Calculated properties

short-circuited TiN(111)/wz-Al<sub>0.67</sub>Sc<sub>0.33</sub>N(0001)/TiN(111) heterostructure with each electrode terminated by its Ti plane, 8 cation planes thick, ordered alloy with zigzag chains of the rarer cation, rock-salt TiN strained to fit the film, single domain, with 1/3 O added for each outermost cation at its top interface, polarized toward the top interface, at the interface that the polarization points away from by r²SCAN+rVV10 (remark: not checked against measurements; the electrode is strained by up to 5.6%) → interlayer spacing between the last cation layer of the film and the first electrode layer 2.46 Å, electrode rumpling (first atomic layer) 0.08 Å, QTAIM charge per unit area on the closer half of the electrode 5.91 e/nm², average net Bader charge of the outermost N in the film -2.18 e, largest outward offset of the film's N from its terminal cation layer 0.86 Å
TiC(001)/P4mm-PbZr<sub>0.5</sub>Ti<sub>0.5</sub>O<sub>3</sub>(001)/TiC(001) capacitor under short-circuit boundary conditions, 17 cation planes thick, ending in PbO, ordered alloy, rock-salt TiC strained to fit the film, abrupt single-domain model, at the interface that the polarization points toward by r²SCAN+rVV10 (remark: not checked against measurements; the electrode is strained by up to 7.7%) → interlayer spacing between the last cation layer of the film and the first electrode layer 2.46 Å, electrode rumpling (first atomic layer) 0.85 Å, QTAIM charge per unit area on the closer half of the electrode -0.12 e/nm², average net Bader charge of the outermost O in the film -1.25 e, largest outward offset of the film's O from its terminal cation layer -0.12 Å
a shorted capacitor of wurtzite Al0.67Sc0.33N (0001) between Pt(111) electrodes, 8 cation planes thick, ordered alloy with zigzag chains of the rarer cation, fcc Pt strained to fit the film, abrupt single-domain model, with Hf in place of all the outermost cations at its top interface, polarized toward the top interface, at the interface that the polarization points away from by r²SCAN+rVV10 (remark: not checked against measurements) → interlayer spacing between the last cation layer of the film and the first electrode layer 2.56 Å, electrode rumpling (first atomic layer) 0.41 Å, QTAIM charge per unit area on the closer half of the electrode 0.51 e/nm², average net Bader charge of the outermost N in the film -1.84 e, largest outward offset of the film's N from its terminal cation layer 0.48 Å
a shorted capacitor of wurtzite Zn0.67Mg0.33O (0001) between Ni-ended NiAl(001) electrodes, 8 cation planes thick, ordered alloy with zigzag chains of the rarer cation, CsCl-type NiAl strained to fit the film, abrupt single-domain model, at the interface that the polarization points toward by r²SCAN+rVV10 (remark: not checked against measurements) → interlayer spacing between the last cation layer of the film and the first electrode layer 2.00 Å, electrode rumpling (first atomic layer) 0.14 Å, QTAIM charge per unit area on the closer half of the electrode -1.96 e/nm², average net Bader charge of the outermost O in the film -1.39 e, largest outward offset of the film's O from its terminal cation layer -0.62 Å